[GGA-PBEsol] Pt (Fm-3m), Os on Pt's site at the 1/2⟨110⟩ 60° dislocation, Burgers vector 1/2⟨110⟩, line along ⟨110⟩, glide plane (111), one defect per 8.3 Å of line: shortest interatomic distance to Os in the bulk crystal = 2.73 Å, Löwdin partial charge of Os in bulk material = 0.18 e